Simulation summary

Task: estimate the HSE06-D3(BJ)//r2SCAN+rVV10 result for the reaction N-H* + MoO2Cl2 → N-MoO2Cl* + HCl at a full inhibitor layer of aniline (bound by aniline + NH2* → C6H6N* + NH3; 3.8 per nm²), less one molecule per cell, on aminated m-HfO2(001) slab carrying bridge-bonded NH2 (3.8 nm⁻²) and bridge-bonded OH (3.8 nm⁻²) (slab cell with a surface area of 1.06 nm²) (remark: not checked against measurements; an unconfirmed saddle; the slab has a lower form).
Answer: ETS relative to the separated reactants -0.71 eV, ETS − EIS, with the adsorbed state as initial state (IS) 0.96 eV and ΔE‡ shift of the TS level by the inhibitor (inhibited − uninhibited, best site on each) 0.20 eV

Q: What does transition-state theory on rev-vdW-DF2//r2SCAN+rVV10 give for the reaction O-[C6H15Si]* + HfCl4 → O-HfCl3* + [C6H15Si]Cl at a full inhibitor layer of (tert-butyl)(dimethylamino)dimethylsilane (bound by SiMe2(tBu)(NMe2) + H* → SiC6H15* + C2H7N; 2.1 per nm²) on a-SiO2 (4.1 OH/nm²) (1.45 nm² periodic slab, gas held at 10 Pa) (remark: not checked against measurements; one patch of a glass that a learned potential made; the slab has a lower form; with estimated vibrations)?
A: The log₁₀ of the net reaction rate per surface site (s⁻¹) at 150 °C, side reactions ignored is -22.9, the log₁₀ of the net reaction rate per surface site (s⁻¹) at 250 °C, side reactions ignored is -18.7 and the log₁₀ of the net reaction rate per surface site (s⁻¹) at 350 °C, side reactions ignored is -15.8.

Task: estimate the transition-state theory on rev-vdW-DF2//r2SCAN+rVV10 result for the reaction RuCpEt(CO)2 → Ru(C5H5)Et(CO)* + CO* (RuCpEt(CO)2 = dicarbonyl(cyclopentadienyl)(ethyl)ruthenium) at a full inhibitor layer of acetic acid (bound by AcOH → C2H3O2* + ½ H2; 5.6 per nm²) on bare TiN(100) (1.78 nm² cell, gas at 10 Pa) (remark: not checked against measurements; an unconfirmed saddle; with estimated vibrations).
Answer: log10(k/s⁻¹) from the adsorbed state at 250 °C -10.0

Task: estimate the RPBE//r2SCAN+rVV10 result for the reaction C3H9Si* → CH3* + C2H6Si* at a full inhibitor layer of chlorotrimethylsilane (bound by SiMe3Cl → SiC3H9* + Cl*; 2.0 per nm²) on bare W(110) slab (slab cell with a surface area of 1.48 nm²) (remark: r2SCAN+rVV10 missed its lab check on layers' densities and losses).
Answer: ΔE‡ 0.71 eV

Q: What does r2SCAN+rVV10 give for the reaction Ru(chd)(CO)3 → Ru(chd)(CO)2* + CO* (Ru(chd)(CO)3 = tricarbonyl(1,3-cyclohexadiene)ruthenium) at a full inhibitor layer of 3-hexyne (bound by hexyne → C6H9* + ½ H2; 2.7 per nm²), less one molecule per cell, on bare Cu(111) (1.48 nm² cell) (remark: the inhibitors move aside, over an unknown barrier)?
A: The QTAIM charge of the reacting Cu atom at the transition state is 0.05 e, the QTAIM charge of the reacting Ru atom at the transition state is 0.69 e and the QTAIM charge of the reacting C atom at the transition state is 0.61 e.

Q: What does r2SCAN+rVV10 give for the reaction Hf(NMe2)4 → Hf(NMe2)3* + NMe2* (Hf(NMe2)4 = tetrakis(dimethylamido)hafnium) at a full inhibitor layer of 1-hexene (bound by BuCHCH2 → C6H11* + ½ H2; 4.4 per nm²), less one molecule per cell, on bare Ru(0001) slab (slab cell with a surface area of 1.57 nm²) (remark: not checked against measurements; a structure isn't fully relaxed; from a constrained structure, not a true saddle; the inhibitors move aside, over an unknown barrier)?
A: The ETS relative to the separated reactants is 1.47 eV, the ETS − EIS, with the adsorbed state as initial state (IS) is 2.53 eV and the ΔE‡ shift of the TS level by the inhibitor (inhibited − uninhibited, best site on each) is 4.67 eV.

Q: What does r2SCAN+rVV10 give for MoCl5 adsorbed on a full inhibitor layer of pyridine (bound by pyridine → C5H4N* + ½ H2; 5.2 per nm²), less one molecule per cell, on bare c-TaN(100) (distorted) (slab cell with a surface area of 1.54 nm²) (remark: not checked against measurements; the adsorbed precursor is ionized, so this holds only at about one per cell; the ideal slab's distortion is peculiar to this cell)?
A: The molecular adsorption energy, E(surface + molecule) − E(surface) − E(molecule) is -2.49 eV.